DFT results

- Pb3O4 (space group P42/mbc): r2SCAN+SOC intrinsic conductivity per unit relaxation time (σ/τ) at T = 900 K 0.00089 ×10¹⁸ per Ω m s
- Cd(OH)2 (space group Cm): r²SCAN electronic dielectric constant 3.22, ionic dielectric constant ε_ion 4.26, index of refraction 1.80, optical birefringence 0.024, sub-gap reflectivity R 0.081, electronic polarizability 5.07 Å³ per formula unit [measured: Cd(OH)2 (P-3m1): refractive index = 1.802 (at 589 nm, middle principal value)]
- monoclinic Sr2CoO3Cl (space group P2_1/m): r2SCAN+U heat of formation -2.4 eV atom⁻¹
- monoclinic NaMgBO3 (space group C2/c), conduction electrons: HSE06+SOC Seebeck coefficient (1e+18 cm⁻³ doping, 600 K) -488 μV K⁻¹, Seebeck coefficient (1e+19 cm⁻³ doping, 600 K) -293 μV K⁻¹, Seebeck coefficient (1e+20 cm⁻³ doping, 600 K) -120 μV K⁻¹
- rhombohedral CuAuF6 (space group R-3): r²SCAN per-axis rms displacement of Cu atoms from equilibrium at 298 K 0.085 angstrom, per-axis rms displacement of Au atoms from equilibrium at 298 K 0.082 angstrom, per-axis rms displacement of F atoms from equilibrium at 298 K 0.121 angstrom
- monoclinic Na3TlBr6 (space group P2_1/c): r2SCAN+rVV10 (remark: without LO-TO splitting) highest phonon wavenumber at q = 0 (without LO–TO splitting) 189 cm⁻¹
- orthorhombic Ti3Sn (space group Cmcm): r²SCAN Ti-projected mean phonon frequency 193 cm⁻¹, Sn-projected mean phonon frequency 139 cm⁻¹
- NiPo (space group P63/mmc): PBEsol+SOC bulk resistivity at room temperature 22 μΩ·cm